DFT results

AlNaSe4Zn2 (No. 121) by PET-OMat-S (machine-learned potential) → bulk modulus 46 GPa
SbTa (No. 198) by hybrid DFT (HSE06) → bulk modulus 162 GPa
IrMn4Ta5 (No. 123) by MACE-MPA-0 (machine-learned potential) → bulk modulus 228 GPa
Cu3Au-type Ir3Ta by MACE-MPA-0 (machine-learned potential) → bulk modulus 392 GPa
Mg2N4SiSn (No. 121) by MACE-MPA-0+D3(BJ) (machine-learned potential) → bulk modulus 146 GPa
Lu3SiN (Cmcm) by MACE-MPA-0 (machine-learned potential) → bulk modulus 113 GPa
AlIr6Zr (No. 123) by hybrid DFT (HSE06) → bulk modulus 305 GPa
As2Ba4O (No. 107) by MACE-MPA-0 (machine-learned potential) → bulk modulus 34 GPa
Hg2GeSiAs4 (P1) by PET-OMAD-S (machine-learned potential) → bulk modulus 51 GPa
AlIn4P4Sb (No. 160) by MACE-MPA-0 (machine-learned potential) → bulk modulus 64 GPa
CdIrF6 (R-3) by DFT-PBEsol → bulk modulus 24 GPa
BaSbO3 (C2/m) by DFT-PBEsol (remark: doubtful: the cell is unstable against strain in DFT) → bulk modulus 139 GPa
Cl6Li2RbSb (No. 148) by SevenNet-l3i5 (machine-learned potential) → bulk modulus 14 GPa
Au2Pd3Ti (No. 65) by EAM (force field) → bulk modulus 156 GPa
Al3CuP2S2 (No. 115), cell parameters taken from CuAl3P2Se2 by hybrid DFT (HSE06) → bulk modulus 58 GPa
SnW3 (No. 223) by DFT-PBEsol → bulk modulus 263 GPa
C4MgN8Sn3 (No. 166) by DFT-PBEsol → bulk modulus 71 GPa
Al2Cd4Sr3 (No. 12) by DFT-PBEsol → bulk modulus 38 GPa
CuPt4Ni3 (I4/mmm) by MACE-MPA-0 (machine-learned potential) → bulk modulus 208 GPa
In2Rh (No. 225) by DFT (r2SCAN) → bulk modulus 107 GPa
Ni2Si2TiZr (No. 160) by DFT (r2SCAN) → bulk modulus 162 GPa
ZnIn2PbAs4 (I-42m) by PET-OMat-S (machine-learned potential) → bulk modulus 48 GPa
Bi2CdLi2Mg (No. 115) by MACE-MPA-0+D3(BJ) (machine-learned potential) → bulk modulus 34 GPa
Cd2GaBiO6 (R3), on the lattice of Mg2GaBiO6 by MACE-MPA-0 (machine-learned potential) → bulk modulus 242 GPa
CdMg4Pd3 (No. 166) by DFT (r2SCAN) → bulk modulus 88 GPa
Lu2ScO2 (I4/mmm) by DFT (r2SCAN) → bulk modulus 59 GPa
GaN2Ti7 (No. 225) by DFT-PBEsol → bulk modulus 176 GPa
metacinnabar (mercuric sulfide) by r2SCAN+D3(BJ) → bulk modulus 61 GPa [experimental value: HgS (cinnabar, P3121): bulk modulus 19.4 GPa (diamond-anvil powder XRD)]
Ru3Ta8Zn (No. 123) by DFT (r2SCAN) → bulk modulus 231 GPa
AsMnSrZn (No. 129) by MACE-MPA-0 (machine-learned potential) → bulk modulus 57 GPa
Mg3Hg2Te5 (I-4m2) by DFT (r2SCAN) → bulk modulus 39 GPa
HPRb (No. 1) by DFT-PBEsol → bulk modulus 11 GPa